Simulation summary

TPSS predicts that ThMn12-type Be$_{12}$Ti (remark: doubtful: it includes the strain energy of another functional's geometry) has a formation energy from the elements of -0.15 eV per atom.